First-principles data

Formula; Symmetry; Case; Theory; Remark; Result; experiment
NiPtGeO5; Pnnm; -; r2SCAN+U; -; "density 6.49 g/cm^3; energy above the convex hull of competing phases 120 meV/atom"; -
MnZrO4; I41md; -; HSE06; -; computed band-gap energy 2.55 eV; -
SrMo2O4; P4/mmm, No. 123; -; r2SCAN+rVV10; -; total magnetic moment per atom 0.00 μB/atom; -
manganese orthosilicate (Mn2SiO4); Fddd, No. 70; -; r2SCAN; -; "shear modulus G 54 GPa; Young modulus 142 GPa"; Mn2SiO4 (olivine, Pnma): shear modulus 54 GPa (single crystal, 298 K, isotropic average)
VMoF8; P-1, No. 2; -; r2SCAN+U+rVV10; the magnetic order is undecided; "site magnetic moment (max.) 1.53 Bohr magnetons; volume magnetization μ_0M 0.25 T; energy of the lowest non-ferromagnetic order relative to the ferromagnetic state 0.0 meV per magnetic atom"; -
Cu5AlO4; R-3m; -; r2SCAN; -; formation enthalpy -1.17 eV/atom; -
NaBaAlO3; C2/c; -; r2SCAN; -; K_0 98 GPa; -
TaW2N5; I4mm, No. 107; -; r2SCAN; -; formation enthalpy -0.54 eV/atom; -
Sr3(O3)(O2)2; C2, No. 5; -; r2SCAN; -; total magnetic moment per atom 0.00 μB/atom; -
antimony arsenide (SbAs); R-3m, No. 166; (0001) surface plane; r2SCAN+rVV10; -; surface energy σ 0.19 J/m2; -
LiMnMoO4F; Cc, No. 9; -; r2SCAN+U; -; mean atomic volume 13.8 Å3/atom; -
HeBa3C6; R-3m; -; r2SCAN; -; mean atomic volume 17.0 Å3/atom; -
Ti4Mo2Fe7; R-3m; (0001) surface; r2SCAN; -; surface energy σ 2.62 J/m2; -
Na5GeP3; P21/c; -; HSE06; -; computed band-gap energy 1.78 eV; -
Ag4NiTe4; Immm, No. 71; -; r2SCAN+rVV10; -; computed band-gap energy 0.00 eV; -
Al2NbO5; P-1; -; r2SCAN; -; formation enthalpy -3.07 eV/atom; -
Sr6CaTa4V2O21; C2, No. 5; -; r2SCAN; -; "site magnetic moment (max.) 0.72 Bohr magnetons; volume magnetization μ_0M 0.00 T; energy of the lowest non-ferromagnetic order relative to the ferromagnetic state -2 meV per magnetic atom"; -
InRuO4; I41md; -; HSE06; -; computed band-gap energy 1.83 eV; -
CrVO3; R-3, No. 148; -; r2SCAN+U; -; K_0 229 GPa; -
CrNiSi2; Pbam, No. 55; -; r2SCAN; -; "density 5.70 g/cm^3; energy above the convex hull of competing phases 96 meV/atom; atomization energy per atom 4.65 eV/atom; density of states at the Fermi level 0.44 per eV per atom"; -
Bi2VO5; Pbcn; -; HSE06; -; computed band-gap energy 2.13 eV; -
Ca3Cu4O7; Cmmm, No. 65; -; r2SCAN+U; -; "shear modulus G 57 GPa; Young modulus 150 GPa"; -
NbO2F; I-4; -; r2SCAN; -; total magnetic moment per atom 0.00 μB/atom; -
Cu4MgO3; C2/c, No. 15; -; r2SCAN; -; mean atomic volume 12.2 Å3/atom; -
LaCo6Si6; C2/m; -; r2SCAN; -; formation enthalpy -0.27 eV/atom; -
Co2NbTe6; R3m, No. 160; -; r2SCAN+rVV10; -; "density 7.25 g/cm^3; energy above the convex hull of competing phases 87 meV/atom; atomization energy per atom 3.75 eV/atom; density of states at the Fermi level 0.54 per eV per atom"; -
Ga8C; P21/m; -; r2SCAN; -; formation enthalpy 0.14 eV/atom; -
Fe3Al2Ge; P6_3/mmc, No. 194; -; r2SCAN; -; formation enthalpy -0.14 eV/atom; -
RbFe2S3; Cmcm, No. 63; -; r2SCAN+rVV10; -; "site magnetic moment (max.) 3.06 Bohr magnetons; volume magnetization μ_0M 0.00 T; energy of the lowest non-ferromagnetic order relative to the ferromagnetic state -528 meV per magnetic atom"; -
Cu2FeAlS4; I-42m; -; r2SCAN; -; "density 3.84 g/cm^3; energy above the convex hull of competing phases 28 meV/atom; atomization energy per atom 4.21 eV/atom"; -
FeCoGe2; R-3m, No. 166; -; r2SCAN; the magnetic order is undecided; "site magnetic moment (max.) 3.09 Bohr magnetons; volume magnetization μ_0M 0.76 T; absolute value of the spin polarization at E_F 27 %; energy of the lowest non-ferromagnetic order relative to the ferromagnetic state 0.0 meV per magnetic atom"; -
ZrTiCr2Ge2; P2_1/m, No. 11; (102) surface plane; r2SCAN; -; surface energy σ 1.95 J/m2; -